First-principles data

| compound | space group | system | theory | remark | result |
|---|---|---|---|---|---|
| InTaO4 | Cmmm | +2% uniaxial strain along [100], other dimensions held | LDA | - | ΔE vs. the undeformed cell 6.653 meV/atom; uniaxial stress (tension positive) 9.515 GPa |
| Al2O3 | Cmc21, orthorhombic | ε_biax = +3% in the (001) plane | PET-OMat-S (machine-learned potential) | - | ΔE vs. the undeformed cell 18.68 meV/atom; average in-plane stress (tensile positive) 7.077 GPa |
| AlN3ScY | P3m1, trigonal | +1.6% strain applied along the [1-100] axis | N12 | - | ΔE vs. the undeformed cell 2.236 meV/atom; uniaxial stress (tension positive) 4.173 GPa |
| Al2BrClS2 | Cm, monoclinic | +2.4% (010) biaxial strain, out-of-plane dimension fixed | rVV10 | - | ΔE vs. the undeformed cell 2.622 meV/atom; average in-plane stress (tensile positive) 0.721 GPa |
| CdMg2O4Zn | P4mm, tetragonal | -4.5% (001) biaxial strain, out-of-plane dimension fixed | r²SCAN | - | ΔE vs. the undeformed cell 60.28 meV/atom; average in-plane stress (tensile positive) -22.27 GPa |
| layered perovskite F4MgRb2 | - | +2% strain applied along the [100] axis | r²SCAN | - | ΔE vs. the undeformed cell 1.429 meV/atom; uniaxial stress (tension positive) 1.388 GPa |
| InN4Sc2Y | P4mm, tetragonal | ε_biax = +1.5% in the (001) plane | r²SCAN | - | ΔE vs. the undeformed cell 5.708 meV/atom; average in-plane stress (tensile positive) 4.952 GPa |
| FI2KSn | P21/m, monoclinic | ε_biax = +1.5% in the (001) plane | rVV10 | - | ΔE vs. the undeformed cell 1.033 meV/atom; average in-plane stress (tensile positive) 0.326 GPa |
| Ag2BeS4Ti | I-42m, tetragonal | -2% strain applied along the [100] axis | r2SCAN+rVV10 | - | ΔE vs. the undeformed cell 0.875 meV/atom; uniaxial stress (tension positive) -0.681 GPa |
| Ta2Si | I4/mcm | +1.5% biaxial strain in the (001) plane | PET-OMAD-S (machine-learned potential) | - | ΔE vs. the undeformed cell 6.444 meV/atom; average in-plane stress (tensile positive) 4.329 GPa |
| BrCl3KNa2Tl | Pm, monoclinic | ε_biax = +1.5% in the (001) plane | r²SCAN | - | ΔE vs. the undeformed cell 1.128 meV/atom; average in-plane stress (tensile positive) 0.424 GPa |
| LiNbO2 | P63/mmc, hexagonal | +1% strain applied along the [11-20] axis | optPBE-vdW | - | ΔE vs. the undeformed cell 1.030 meV/atom; uniaxial stress (tension positive) 3.689 GPa |
| Mg2STe3Zn2 | Pmm2, orthorhombic | ε = +3% along [100], all other strain components zero | PBEsol+U | - | ΔE vs. the undeformed cell 5.138 meV/atom; uniaxial stress (tension positive) 2.047 GPa |
| Ba3O9Sc4 | R-3, rhombohedral | +4.5% (11-20) biaxial strain, out-of-plane dimension fixed | PET-MAD-S 1.6 (machine-learned potential) | - | ΔE vs. the undeformed cell 48.71 meV/atom; average in-plane stress (tensile positive) 10.89 GPa |
| AlInS4Zn | I-4, tetragonal | ε_biax = +1.5% in the (100) plane | PET-OMat-S (machine-learned potential) | - | ΔE vs. the undeformed cell 1.850 meV/atom; average in-plane stress (tensile positive) 0.846 GPa |
| MgZnO2 | Pmmn | +1.5% biaxial strain in the (100) plane, other dimensions held | LDA | - | ΔE vs. the undeformed cell 5.913 meV/atom; average in-plane stress (tensile positive) 6.584 GPa |
| Ni5Zr | Cmmm, orthorhombic | ε = +1.6% along [010], all other strain components zero | EAM (force field) | - | ΔE vs. the undeformed cell 1.802 meV/atom; uniaxial stress (tension positive) 2.952 GPa |
| Ga2Al2BAs5 | R3m | +1% biaxial strain in the (10-10) plane | GFN1-xTB (tight binding) | - | ΔE vs. the undeformed cell 1.617 meV/atom; average in-plane stress (tensile positive) 1.240 GPa |
| B3N2P | Imm2, orthorhombic | ε_biax = -0.5% in the (100) plane | r²SCAN | - | ΔE vs. the undeformed cell 1.028 meV/atom; average in-plane stress (tensile positive) -3.849 GPa |
| BaMg2S2Se | Immm, orthorhombic | ε = +3% along [001], all other strain components zero | LDA | - | ΔE vs. the undeformed cell 6.208 meV/atom; uniaxial stress (tension positive) 2.964 GPa |
| Pt2Te | P63/mmc, hexagonal | ε = +4.5% along [1-100], all other strain components zero | CHGNet 0.3.0 (machine-learned potential) | - | ΔE vs. the undeformed cell 19.84 meV/atom; uniaxial stress (tension positive) 6.570 GPa |
| AlP | P42/mnm, tetragonal | +3% strain applied along the [001] axis | GFN1-xTB (tight binding) | - | ΔE vs. the undeformed cell 5.922 meV/atom; uniaxial stress (tension positive) 2.762 GPa |
| hexagonal-diamond Ge | - | ε = +3% along [1-100], all other strain components zero | PBEsol | - | ΔE vs. the undeformed cell 8.153 meV/atom; uniaxial stress (tension positive) 3.626 GPa |
| AlAs3Ga3P | Pmm2, orthorhombic | ε_biax = +0.5% in the (001) plane | mBEEF | doubtful: the cell may not be fully relaxed | ΔE vs. the undeformed cell 0.839 meV/atom; average in-plane stress (tensile positive) 0.825 GPa |